We ran B3LYP-D4/C-PCM with no outer waters on [Ce(C3H2O4)(H2O)8]⁺ in aqueous solution (tricapped trigonal prismatic, doublet, ligand bound by 1 carboxyl O; ligand, in any protonation state: malonate) and found that its highest harmonic wavenumber is 3839 cm-1. When gaseous PbOF2 (name: difluorooxolead) is calculated with ωB97M-V//ωB97X-D3(BJ), the O 2p share of the extra electron's orbital in the relaxed anion is 95 % and the root-mean-square radius of the extra electron's orbital in the relaxed anion is 1.0 Å. We ran a collision-limit estimate on PBE0-D3(BJ) on the gas-phase reaction AlCl2(NCO) → AlCl2 + NCO (remark: not checked against measurements) and found that its log10 of an upper bound on the high-pressure rate constant in s⁻¹ (200 °C) is -35.3, its log10 of an upper bound on the high-pressure rate constant in s⁻¹ (300 °C) is -25.9 and its log10 of an upper bound on the high-pressure rate constant in s⁻¹ (400 °C) is -19.3. When an ordered monolayer of the thiol C12H23F3S (R-SH → RS* + ½ H2, R = 12,12,12-trifluorododecyl) on bare Co(0001) surface (surface density 3.81 molecules per nm², 1 in each cell) is calculated with optB88-vdW on rev-vdW-DF2 geometries (remark: not checked against measurements), the reaction energy per molecule (from the uncoated surface and the gas, negative if favourable) is -2.96 eV.